Compound  Space group  Method  Result
RuB  #71  DFT-r2SCAN  energy of formation -0.4 eV/atom
FeRu3  Pmmn  DFT-r2SCAN  bulk modulus 269 GPa
CaPd3P  #41  DFT-r2SCAN  plasma frequency 2.72 eV; rms Fermi velocity 4.15 ×10⁵ m/s; resistivity times mean free path 30.2 ×10⁻¹⁶ Ω m²; lowest plasma frequency 2.52 eV; highest plasma frequency 2.94 eV; resistivity times mean free path along best axis 29.4 ×10⁻¹⁶ Ω m²
Mg6Cu16Si7-type Nb6Ni16Ge7  -  DFT-r2SCAN  electrons per atom (filled shells, Ge 4p) 3.2; band centre from the Fermi level (filled shells, Ge 4p) -4.72 eV